DFT results

Within SevenNet-l3i5 (machine-learned potential), Ba₂NiO₄ (space group #227) is found to have a lowest optical phonon at the zone centre (negative if imaginary) of -50.71 cm⁻¹.
Within mBJ, PbSiTeO₆ (space group #188) is found to have a mean electron mass of 0.56 m_e.
Sr₃Cu₂Zn₂As₄ (space group #164) (under biaxial strain of -1.2% in the (0001) plane) was studied in SevenNet-l3i5 (machine-learned potential), where its energy relative to the unstrained cell equals 2.515 meV/atom and its mean in-plane stress, positive in tension equals -1.487 GPa.
SrCaFePbO₆ (space group #216) was studied in GGA-PBEsol, where its energy of formation equals -1.81 eV/atom.
Within GGA-PBEsol, Hf₄Fe₃Co (space group #47) is found to have a lattice constant a of 3.094 Å, a lattice constant b of 4.382 Å, a lattice constant c of 8.758 Å, a density of 13.15 g/cm³ and a mean distance to the nearest neighbour of 2.676 Å.
Within r²SCAN, Ag₄Cu₃Al (space group #139) is found to have a calculated band gap of 0.00 eV.
Within PET-OMat-S (machine-learned potential), Ta₃Ir₃Ge₂Si (space group #189) is found to have a lowest optical phonon at the zone centre (negative if imaginary) of 21.30 cm⁻¹.
Within MACE-MPA-0 (machine-learned potential), In₄BAs₃Sb₂ (space group #8) is found to have an elastic Debye temperature of 208.6 K.